First-principles data

Task: estimate the r2SCAN+rVV10 result for the band of the umbrella of CH3 bonded to C (one mode per cell) at the reacting site after the step OH* + EtSH → SEt* + H2O on hydroxylated monoclinic HfO2(-111) slab carrying 2.3 bridging and 2.3 terminal OH groups per square nanometer (lateral cell size 1.3 nm²) (remark: such values missed their lab check in r2SCAN+rVV10; the product may have lower forms).
Answer: band position (harmonic approximation) 1371 1/cm

Task: estimate the ωB97M-V/SMD//B3LYP-D4 result for HF-mediated B–F bond scission of [B(OH)F2-F]⁻ by water in aqueous medium (explicit solvation by 3 further H2O, 1 mol dm⁻³ etchant, direct mechanism involving no adduct, as an alternative to the lowest route found) (remark: this method missed its lab check).
Answer: maximum Gibbs energy rise from the reactants or any minimum to a later transition state at 25 °C 90.2 kJ/mol

Q: What does r2SCAN give for a Si dangling bond with two C back-bonds and one N back-bond near the nitridated SiO2/4H-SiC(11-20) interface (0.6 Å into the 4H-SiC from interface 2, total charge +1, reaction: Si-H + H on an anion → bare Si + H2) (remark: one path at one site in one model; the reactants have a lower arrangement; only H's modes are counted; the same calculation in HSE06 missed its lab check)?
A: The ZPE correction to E_a,fwd with ordinary hydrogen (protium) is -0.165 eV, the zero-point vibrational energy (ZPVE) correction to the forward barrier height, deuterium case is -0.117 eV, the zero-point correction to the reverse barrier with hydrogen is -0.025 eV, the ΔZPE‡_rev (D) is -0.018 eV, the ZPE correction to the reaction energy (H) is -0.140 eV and the ΔZPE of reaction for D is -0.099 eV.

Q: What does PBEsol ΔSCF on r2SCAN geometries give for a Si self-interstitial in Si (charge +2, atom: Si with 10 Si at 2.46 to 2.78 Å, part of the defect) (remark: such values missed their lab check; one k-point can split like atoms by about 0.3 eV; the frozen core may make Si's shifts 10 to 20% too large)?
A: The Si 2p core-level shift relative to the perfect crystal is 1.77 eV.

Q: What does transition-state theory on r2SCAN+rVV10 give for the reaction [CH3O3S]* + Mo(CO)6 → [CH3O3S]Mo(CO)5* + CO at a full inhibitor layer of methanesulfonic acid (bound by MeSO3H + NH2* → CH3SO3* + NH3; 3.4 per nm²) on amorphous Si3N4 with surface densities of 4.3 NH2 and 4.3 NH per nm² (lateral cell area 1.16 nm², under 10 Pa of gas) (remark: not checked against measurements; its edge-sharing tetrahedra may be unusually reactive; one patch of a glass that a learned potential made; the slab has a lower form; with estimated vibrations)?
A: The Arrhenius activation energy E_a with the adsorbed state as initial state, T = 250 °C is 1.37 eV, the log10 of the first-order pre-exponential factor for reaction of the adsorbed species in s⁻¹ at 250 °C is 12.9, the common logarithm of the forward reaction rate coefficient (per second, from the adsorbed state) at 250 °C is -0.3, the common logarithm of the rate coefficient for the reverse process (per second) at 250 °C is 10.4 and the log10 of the reaction probability per impingement at T = 250 °C is -11.3.

Task: estimate the rev-vdW-DF2 result for an ordered monolayer of the thiol C6H6S (R-SH → RS* + H*, R = phenyl, H* on a surface anion) on α-Al2O3 (surface orientation (0001), no adsorbates) (remark: not checked against measurements; a small difference, which magnifies errors).
Answer: incremental reaction energy per added molecule (2.56 → 3.41 nm⁻², negative if exothermic) -1.1 eV and incremental reaction energy per added molecule (3.41 → 5.11 nm⁻², negative if exothermic) -0.7 eV

Q: What does rev-vdW-DF2 give for the reaction CH3C(CH)NH2* → CH3C(C)NH2* + H* on Co(0001) (remark: not checked against measurements)?
A: The reaction energy E_rxn, non-interacting separate adsorbates is -0.10 eV.

Q: What does CCSD(T)//ωB97X-D3(BJ) give for the gas-phase dissociative ionization e⁻ + As(NH2)3 → As(NH2)2 + NH2⁺ + 2 e⁻ (remark: not checked against measurements)?
A: The thermochemical threshold at 0 K is 14.16 eV.

Q: What does r2SCAN give for a Zn atom (neighbours O at 1.98, 2.04, 2.09 and 2.14 Å; nearest metal Zn at 2.90 Å; 1.67 Å from the defect) at an O vacancy (charge +2; the missing O was bonded to 2 Ga and 1 Zn; nearest metals Zn at 1.7 Å, Ga at 2.6 Å, Ga at 2.8 Å, Ga at 3.6 Å and Ga at 3.7 Å) in amorphous InGaZnO4 of low density (5.24 g/cm³) (remark: not checked against measurements; a learned potential made the glass; includes a lasting rearrangement of the glass; without the cell's charged background, about 0.2 eV higher per unit of positive charge; with the core hole its sign may differ)?
A: The Zn 1s binding energy shift in the initial-state approximation, relative to the Zn mean in the pristine film is 0.67 eV and the initial-state Zn 1s core-level binding energy shift relative to the same atom in the defect-free structure is 0.47 eV.

Q: What does binary-encounter-Bethe (BEB) theory on Hartree-Fock orbitals with an ωB97M-V threshold give for gaseous GeHFCl2 (name: dichlorofluorogermane) (remark: not checked against measurements)?
A: The total ionization cross section at an incident electron energy of 200 eV is 7.58 Å², the total ionization cross section at an incident electron energy of 500 eV is 4.49 Å² and the total ionization cross section at an incident electron energy of 1000 eV is 2.73 Å².

Task: estimate the ωB97X-D3(BJ) result for gaseous C4H2⁻ (doublet, anion of: butadiyne) (remark: the ion is at best metastable).
Answer: d(C-H) 1.087 Å, shortest C–C bond distance 1.265 Å and greatest internuclear distance between two C atoms bonded to each other 1.337 Å

Q: What does PBEsol give for perovskite SrTiO3:Ca (4 Ca_Sr per 8 f.u.) (one quasi-random cell, (001) film clamped to the lattice of LaNiO3, space group Pm, pseudocubic axes a ≤ b) (remark: the same calculation in r2SCAN+rVV10 missed its lab check; the perovskite cell's tilts and polarity may come from its cation order; for one orientation of the dopants; the cell is polar, so this may be a frozen ferroelectric's response; r2SCAN+rVV10 missed a lab check of how strain shifts anatase's soft mode; omits the quantum motion that keeps real SrTiO3 non-polar)?
A: The polar soft-mode frequency ω_SM along a is 99 1/cm, the frequency of the soft mode polarized along b is 32 1/cm, the soft TO mode frequency for E ∥ c is 109 1/cm, the fraction of the a-axis ionic permittivity due to the soft mode is 0.14, the relative weight of the soft mode in the phonon part of the permittivity (E ∥ b) is 0.12 and the soft-mode dielectric strength normalised to the sum over all polar phonons (E ∥ c) is 0.20.